At the DFT (r2SCAN) level, Ca2Mg2Cu (space group Ibam) (remark: elastically unstable) shows a D_calc of 2.39 g/cm³.